InGaAl5P7 (space group R3m) by DFT-PBEsol (remark: without LO-TO splitting) -> highest phonon wavenumber at q = 0 (without LO–TO splitting) 473 1/cm
PdCaO3 (space group P6_3/mmc), under 4 GPa pressure by DFT-HSE06 -> (V − V_0)/V_0 -3.619 %
FeWS2Se2 (space group C2/m) by HLE17 -> magnetic moment 0.5 Bohr magnetons per atom
MoTa2Ge2Si4 (space group C2), under 6 GPa pressure by DFT-PBEsol -> average DOS within approximately ±0.2 eV of the Fermi level 0.325 states/eV per atom